formula; space group; system; theory; remark; germanium Bader net charge at a total defect charge of +2 [e]
4H-SiC; P63mc; Ge on C's site, on the 2b site with 4 Si neighbours at a mean 1.88 Å; DFT (r2SCAN); this charge state isn't settled; -1.50